DFT results

Calculations on Al4P3As (space group P-4m2) with GFN1-xTB (tight binding) yield a cell volume per atom of 21.5 Å3/atom.